crystal  system  method  remark  nuclear quadrupole coupling constant (NQCC) of gallium-69 [MHz]  integrated spin magnetization in the atom's Voronoi volume [electrons]
wurtzite gallium nitride  Mn atom occupying a Ga lattice site adjacent to an interstitial F atom, charge +1, spin 1, about Cs symmetry, nucleus: Ga with 4 N at 1.93 to 2.01 Å, 3.24 Å from the atom with the most spin, mean of 2 alike  r2SCAN on HSE06 geometries  may be spin-contaminated  17.5  0.009